Calculated properties

Task: estimate the r²SCAN result for AuCuF<sub>4</sub> in P-1, triclinic.
Answer: 3d-projected electron count per Cu site in the occupied bands 9.1, normalized first moment of the occupied Cu 3d projected density of states about the VBM -1.84 eV, 5d-projected electron count per Au site in the occupied bands 9.1, normalized first moment of the occupied Au 5d projected density of states about the VBM -2.67 eV, 2p-projected electron count per F site in the occupied bands 5.6 and normalized first moment of the occupied F 2p projected density of states about the VBM -4.19 eV

Task: estimate the r²SCAN result for AuCu II.
Answer: 3d-projected electron count per Cu site in the occupied bands 9.8, Cu 3d-band center vs. E<sub>F</sub> (occupied states) -2.53 eV, 5d-projected electron count per Au site in the occupied bands 9.7 and Au 5d-band center vs. E<sub>F</sub> (occupied states) -4.90 eV